DFT results

| Compound | Symmetry | System | Method | Conduction band minimum below the vacuum level [eV] |
|---|---|---|---|---|
| (0 1 0)-oriented monoclinic YWN3 surface | C2/m, monoclinic | film thickness 3.6 Å | HSE12s | 3.93 |